When a (11-20)-oriented surface of CaZnOS [P63mc, no. 186] (t_film = 5.6 Å) is calculated with HSEsol, the ionization energy is 5.9 eV.
We ran HSE12s on a (001)-oriented surface of CsO4Br [I41/amd, no. 141] (t_film = 11.1 Å) and found that its ionization energy is 9.0 eV.
When a (100)-oriented surface of cesium lead chloride (CsPb2Cl5) [Immm, no. 71] (t_film = 10.8 Å) is calculated with r²SCAN+rVV10, the ionization energy is 6.3 eV.
We ran DFT-HSE06 on the (11-20) surface of Cs3K2AuAs2 [R-3m] (8.9 Å film) and found that its ionization energy is 2.4 eV.
We ran DFT (LDA) on a (10-10) film of CdSe (about 11 Å thick, with S for the outermost Se) and found that its ionization energy is 6.0 eV.
We ran DFT-HSE06 on a (11-20)-oriented surface of BaCdOPo [P63mc, no. 186] (t_film = 8.9 Å) and found that its ionization energy is 5.0 eV.
When a (010)-oriented surface of Cs2Pb2STe2 [C2/m, no. 12] (t_film = 13.1 Å) is calculated with DFT-HSE06, the ionization energy is 3.4 eV.
We ran DFT-r2SCAN on the (110) surface of BaCaCdPAs [Cmc21] (12.7 Å film) and found that its ionization energy is 3.0 eV.
We ran vdW-DF-cx on a freestanding sheet of 4H-CdBr2 (4-layer slab) and found that its ionization energy is 7.3 eV.
We ran DFT-PBEsol on a (110)-oriented surface of B2 KF (t_film = 9.0 Å) and found that its ionization energy is 5.5 eV. In experiments on KF (Fm-3m), the ionisation energy is 10.44 eV (photoelectric threshold).
We ran PBEsol+D3(BJ) on a (100)-oriented surface of magnesium silver aluminum sulfide (Mg2AgAlS4) [I-42m, no. 121] (t_film = 11.3 Å) and found that its ionization energy is 6.0 eV.
When a (010)-oriented surface of Al5PAsSb3 [Imm2, no. 44] (t_film = 8.4 Å) is calculated with DFT-PBEsol, the ionization energy is 4.8 eV.